Simulation summary

According to rev-vdW-DF2, HCN adsorbed on the Al/Cu-terminated (001) surface of η2-CuAl, indexed with b < c < a (remark: this method missed its lab check on binding energies) has a free energy of adsorption with harmonic vibrational contributions at 200 °C and 10 Pa of -0.19 eV, a free energy of adsorption with harmonic vibrational contributions at 300 °C and 10 Pa of 0.06 eV and a free energy of adsorption with harmonic vibrational contributions at 400 °C and 10 Pa of 0.30 eV.